Calculated properties

SF6 on clean Si0.5Ge0.5(100)-p(2×2) with buckled dimers, adsorbed without dissociation, 0.82/nm² by RPBE-D3//r²SCAN+rVV10 (remark: the same calculation in r2SCAN+rVV10 missed its lab check; one random arrangement of the alloy; at best metastable, as a reacted form is lower in r2SCAN+rVV10) => adsorption energy (negative if bound) -0.21 eV
WN in No. 221, one Cl atom captured by the W monovacancy, Cl in a W vacancy surrounded by 3 W and 7 N, N host atoms displaced from ideal sites, vacancy creation included, Cl supplied by HCl decomposition to H2, removed W to pure W by r²SCAN (remark: not checked against measurements) => solution energy (without zero-point energy) 4.02 eV, solution energy (with zero-point energy) 4.03 eV
reaction Al(C2H5)2(EtCp)* → Al(C2H5)(EtCp)* + C2H5* on Al-terminated Ni2Al3(10-11) by rev-vdW-DF2 (remark: this method missed its lab check) => energy of the transition state relative to the gas-phase reactant -1.37 eV
Al2MgO4 spinel, silicon atom occupying an aluminum lattice site, using elemental reference phases for the atomic chemical potentials by r²SCAN with HSE06 band edges (remark: not checked against measurements) => formation energy with Fermi level in mid gap 1.26 eV, most stable charge with Fermi level in mid gap 1 e
cubic BN (F-43m) with Be on 3.12% of the B sites (2.7×10²¹ cm⁻³), periodic array of neutral dopants, at the undoped r2SCAN lattice, no spin-orbit coupling by TASK on r²SCAN geometries (remark: not checked against measurements) => shift of the valence band edge on doping (aligned at the host's cores) 0.136 eV, spectral weight kept by the valence band edge 96 %, share of the valence band edge on Be 1.5 %, shift of the conduction band edge on doping (aligned at the host's cores) 0.120 eV, spectral weight kept by the conduction band edge 99 %, share of the conduction band edge on Be 1.2 %
zinc-blende GaAs in F-43m, C on As's site next to a vacancy of As, charge -1, spin 1/2, about C1 symmetry, nucleus: Ga with 4 As at 2.45 to 2.46 Å, 4.14 Å from the atom with the most spin by DD-PBE0 on HSE06 geometries (remark: this charge is never the stable one; the isotropic part lacks core polarization) => isotropic ⁶⁹Ga hyperfine coupling a 154 MHz, axial ⁶⁹Ga hyperfine coupling b (A∥ = a + 2b) 5.72 MHz
H-covered Si(111) with one adatom bound to each topmost Si, etch step (*Si)2SiBr2 → the surface without it + SiBr2(g) (SiBr2 leaving; once the site has reacted with 1 HBr), A_cell = 1.15 nm² by RPBE//r²SCAN+rVV10 (remark: r2SCAN+rVV10 missed its lab check on barriers; the saddle may be that of another motion) => activation barrier 1.77 eV, reverse barrier (from the adsorbed products) 0.09 eV, overall barrier (largest rise from any state to a later one, desorption included) 1.77 eV
3C-SiC in No. 216, complex formed by a carbon antisite on the silicon site and a missing silicon atom, 3C polytype, charge -1, Cs symmetry, local vibrational mode: the 2nd highest of 3, in a phonon gap by r²SCAN (remark: its lab check passed, but had no case like this) => isotope shift of the harmonic wavenumber (¹³C in place of ¹²C at the defect's C) -3.4 cm-1
monoclinic HfO2, complex formed by an indium atom occupying a hafnium lattice site and a lutetium atom occupying a hafnium lattice site, charge -1, spin 1/2, about C1 symmetry, nucleus: O with 2 Hf at 2.00 to 2.09 Å and 1 Lu at 2.15 Å, 2.83 Å from the atom with the most spin by HSE06 (remark: this charge is never the stable one) => net p spin on the atom (in its PAW sphere) 0.020 electrons
hexagonal La2O3 in P-3m1, F on O's site next to Ge on La's site, charge -1, spin 1/2, on the O site with 4 La at a mean 2.39 Å, about C1 symmetry, nucleus: Ge with 2 O at 1.93 to 1.99 Å and 1 La at 3.24 Å, part of the defect and with the most spin by DD-PBE0 on HSE06 geometries (remark: this charge is never the stable one; the isotropic part lacks core polarization) => isotropic ⁷³Ge hyperfine coupling a 44.5 MHz, axial ⁷³Ge hyperfine coupling b (A∥ = a + 2b) -26.3 MHz
amorphous multicomponent oxide with In, Ga and Zn cations in a mole ratio of 2:3:1, O atom (bonded to 2 Ga and 1 Zn; 3.65 Å from the defect) at an O vacancy holding two H (charge 0; as two H on metals; the missing O was bonded to 2 In and 1 Ga; nearest metals Ga at 1.8 Å, In at 2.1 Å, In at 2.5 Å, Ga at 3.0 Å and Zn at 3.0 Å) by HSE06 on r²SCAN geometries (remark: such values missed their lab check; a learned potential made the glass) => quadrupole coupling C_Q of ¹⁷O 3.87 MHz
amorphous multicomponent oxide with In, Ga and Zn cations in a mole ratio of 2:1:2, O atom (bonded to 1 In and 2 Zn; 3.14 Å from the defect) at interstitial H (charge -1; as H on metal; nearest metals Zn at 1.6 Å, In at 2.1 Å, In at 2.6 Å, In at 3.0 Å and In at 3.4 Å) by r²SCAN (remark: not checked against measurements; a learned potential made the glass; usually not the lowest form at this charge; without the cell's charged background, about 0.2 eV higher per unit of positive charge; with the core hole its sign may differ) => initial-state O 1s binding-energy shift (relative to its element's mean in the defect-free film) -0.34 eV, initial-state O 1s binding-energy shift (relative to the same atom without the defect) -0.18 eV